First-principles data

[DFT-HSE06] antiferrodistortive STO, Ir atom occupying a Ti lattice site, charge 0, spin 1/2, about C1 symmetry, nucleus: O with 1 Ir at 1.95 Å, 1 Ti at 2.00 Å and 3 Sr at 2.65 to 2.77 Å, 1.95 Å from the atom with the most spin (remark: some of the distortion may be the host's own): ¹⁷O A-tensor eigenvalue of smallest magnitude = 7.70 MHz, oxygen-17 hyperfine interaction tensor eigenvalue with the middle absolute value = 9.62 MHz, ¹⁷O HFC principal value Aii (greatest in magnitude) = -37.1 MHz, core-polarization contribution to the ¹⁷O isotropic hyperfine coupling constant = 12.1 MHz
[DFT-HSE06] monoclinic ZrO2 (P21/c), Ni on Zr's site, charge 0, spin 1, about C1 symmetry, nucleus: O with 1 Ni at 1.86 Å and 2 Zr at 2.07 to 2.08 Å, 1.86 Å from the atom with the most spin (remark: a lower, rearranged state exists): ¹⁷O A-tensor eigenvalue of smallest magnitude = -5.77 MHz, oxygen-17 hyperfine interaction tensor eigenvalue with the middle absolute value = 7.26 MHz, ¹⁷O HFC principal value Aii (greatest in magnitude) = -7.97 MHz, core-polarization contribution to the ¹⁷O isotropic hyperfine coupling constant = -4.03 MHz
[DFT-HSE06] β-gallium(III) oxide, N atom occupying an O lattice site paired with a Zn atom occupying a Ga lattice site, charge +2, spin 1, on the Ga site with 4 O at a mean 1.84 Å and the O site with 3 Ga at a mean 1.91 Å, about C1 symmetry, nucleus: O with 3 Ga at 1.85 to 1.94 Å, 2.68 Å from the atom with the most spin (remark: the ground state is unsure): ¹⁷O A-tensor eigenvalue of smallest magnitude = -1.54 MHz, oxygen-17 hyperfine interaction tensor eigenvalue with the middle absolute value = -1.68 MHz, ¹⁷O HFC principal value Aii (greatest in magnitude) = -9.33 MHz, core-polarization contribution to the ¹⁷O isotropic hyperfine coupling constant = 1.96 MHz
[DFT-HSE06] θ-aluminum oxide (C2/m, No. 12), Ga atom occupying an Al lattice site paired with a N atom occupying an O lattice site, charge 0, spin 1/2, on the Al site with 4 O at a mean 1.77 Å and the O site with 3 Al at a mean 1.79 Å, about C1 symmetry, nucleus: O with 3 Al at 1.76 to 1.89 Å, 2.6 Å from the atom with the most spin: ¹⁷O A-tensor eigenvalue of smallest magnitude = -12.5 MHz, oxygen-17 hyperfine interaction tensor eigenvalue with the middle absolute value = -12.6 MHz, ¹⁷O HFC principal value Aii (greatest in magnitude) = -41.8 MHz, core-polarization contribution to the ¹⁷O isotropic hyperfine coupling constant = 7.70 MHz
[DFT-HSE06] monoclinic HfO2 (P21/c), vanadium (V, which isn't a vacancy) on Hf's site, charge 0, spin 1/2, about C1 symmetry, nucleus: O with 1 V at 2.08 Å and 3 Hf at 2.15 to 2.25 Å, 2.08 Å from the atom with the most spin: ¹⁷O A-tensor eigenvalue of smallest magnitude = -0.81 MHz, oxygen-17 hyperfine interaction tensor eigenvalue with the middle absolute value = 2.56 MHz, ¹⁷O HFC principal value Aii (greatest in magnitude) = 7.04 MHz, core-polarization contribution to the ¹⁷O isotropic hyperfine coupling constant = -1.60 MHz
[DFT-HSE06] ordered Hf0.5Zr0.5O2 (Pc, No. 7), La atom occupying a Hf lattice site paired with a Mg atom occupying a Hf lattice site, polar orthorhombic phase, Hf and Zr in alternate (001) planes, charge 0, spin 1/2, about C1 symmetry, nucleus: O with 2 Hf at 2.08 to 2.14 Å, 1 O at 2.15 Å and 1 Zr at 2.22 Å, 2.15 Å from the atom with the most spin (remark: a lower, rearranged state exists): ¹⁷O A-tensor eigenvalue of smallest magnitude = -2.89 MHz, oxygen-17 hyperfine interaction tensor eigenvalue with the middle absolute value = -3.42 MHz, ¹⁷O HFC principal value Aii (greatest in magnitude) = -182 MHz, core-polarization contribution to the ¹⁷O isotropic hyperfine coupling constant = 51.1 MHz
[DFT-HSE06] rutile germania, Mo atom occupying a Ge lattice site, charge 0, spin 1, about D2h symmetry, nucleus: O with 2 Ge at 1.87 Å and 1 Mo at 1.97 Å, 1.97 Å from the atom with the most spin, mean of 2 alike: ¹⁷O A-tensor eigenvalue of smallest magnitude = 2.50 MHz, oxygen-17 hyperfine interaction tensor eigenvalue with the middle absolute value = 4.03 MHz, ¹⁷O HFC principal value Aii (greatest in magnitude) = 7.99 MHz, core-polarization contribution to the ¹⁷O isotropic hyperfine coupling constant = -1.18 MHz
[DFT-HSE06] bixbyite indium(III) oxide (Ia-3, No. 206), P atom occupying an O lattice site, charge +2, spin 1/2, about C1 symmetry, nucleus: O with 4 In at 2.13 to 2.24 Å, 3.55 Å from the atom with the most spin (remark: this charge is never the stable one): ¹⁷O A-tensor eigenvalue of smallest magnitude = -5.90 MHz, oxygen-17 hyperfine interaction tensor eigenvalue with the middle absolute value = -5.98 MHz, ¹⁷O HFC principal value Aii (greatest in magnitude) = -21.1 MHz, core-polarization contribution to the ¹⁷O isotropic hyperfine coupling constant = 4.18 MHz
[DFT-HSE06] hexagonal lanthana (P-3m1, No. 164), Si atom occupying a La lattice site paired with an O self-interstitial, charge 0, spin 1/2, about C1 symmetry, nucleus: O with 1 Si at 1.65 Å and 3 La at 2.59 to 3.15 Å, part of the defect, 2.2 Å from the atom with the most spin (remark: this charge is never the stable one): ¹⁷O A-tensor eigenvalue of smallest magnitude = -2.93 MHz, oxygen-17 hyperfine interaction tensor eigenvalue with the middle absolute value = -4.36 MHz, ¹⁷O HFC principal value Aii (greatest in magnitude) = -203 MHz, core-polarization contribution to the ¹⁷O isotropic hyperfine coupling constant = 56.4 MHz
[DFT-HSE06] anatase titania (I41/amd, No. 141), Bi atom occupying a Ti lattice site, charge 0, spin 1/2, about D2d symmetry, nucleus: O with 3 Ti at 1.88 to 2.04 Å, 4.35 Å from the atom with the most spin, mean of 4 alike (remark: this charge is never the stable one): ¹⁷O A-tensor eigenvalue of smallest magnitude = -2.92 MHz, oxygen-17 hyperfine interaction tensor eigenvalue with the middle absolute value = -2.97 MHz, ¹⁷O HFC principal value Aii (greatest in magnitude) = -9.82 MHz, core-polarization contribution to the ¹⁷O isotropic hyperfine coupling constant = 1.72 MHz
[DFT-HSE06] alpha-quartz silicon dioxide (P3221, No. 154), Ga atom occupying a Si lattice site paired with a Cu interstitial defect, charge +1, spin 1/2, about C1 symmetry, nucleus: O with 1 Si at 1.64 Å, 1 Cu at 1.85 Å and 1 Ga at 1.91 Å, 1.85 Å from the atom with the most spin: ¹⁷O A-tensor eigenvalue of smallest magnitude = -19.4 MHz, oxygen-17 hyperfine interaction tensor eigenvalue with the middle absolute value = -19.6 MHz, ¹⁷O HFC principal value Aii (greatest in magnitude) = -60.8 MHz, core-polarization contribution to the ¹⁷O isotropic hyperfine coupling constant = 10.1 MHz
[DFT-HSE06] zinc(II) oxide, Re atom occupying a Zn lattice site, charge +3, spin 1, about C3v symmetry, nucleus: O with 3 Zn at 1.98 to 1.99 Å and 1 Re at 2.10 Å, 2.1 Å from the atom with the most spin: ¹⁷O A-tensor eigenvalue of smallest magnitude = 0.55 MHz, oxygen-17 hyperfine interaction tensor eigenvalue with the middle absolute value = 0.55 MHz, ¹⁷O HFC principal value Aii (greatest in magnitude) = 5.99 MHz, core-polarization contribution to the ¹⁷O isotropic hyperfine coupling constant = 0.27 MHz
[DFT-HSE06] HfSiO4 (I41/amd), N on O's site next to P on Si's site, charge -1, spin 1/2, about C1 symmetry, nucleus: O with 1 Si at 1.61 Å and 2 Hf at 2.18 to 2.19 Å, 2.19 Å from the atom with the most spin, the lower in isotropic coupling's size of 2 such (remark: this charge is never the stable one): ¹⁷O A-tensor eigenvalue of smallest magnitude = 4.53 MHz, oxygen-17 hyperfine interaction tensor eigenvalue with the middle absolute value = 9.21 MHz, ¹⁷O HFC principal value Aii (greatest in magnitude) = 9.65 MHz, core-polarization contribution to the ¹⁷O isotropic hyperfine coupling constant = 0.21 MHz
[DFT-HSE06] MgO (Fm-3m), Na on Mg's site next to a vacancy of Mg, charge +1, spin 2, about C2v symmetry, nucleus: O with 6 Mg at 2.06 to 2.14 Å, 5.83 Å from the atom with the most spin, mean of 2 alike: ¹⁷O A-tensor eigenvalue of smallest magnitude = 0.97 MHz, oxygen-17 hyperfine interaction tensor eigenvalue with the middle absolute value = 1.01 MHz, ¹⁷O HFC principal value Aii (greatest in magnitude) = -3.53 MHz, core-polarization contribution to the ¹⁷O isotropic hyperfine coupling constant = 1.21 MHz